Computed values

Crystal; Space group; Functional; CIELAB lightness L*; CIE a*; b*; CIELAB chroma
CrNi2Ir; I-4m2, #119; r²SCAN; 84; 0.00; 3; 3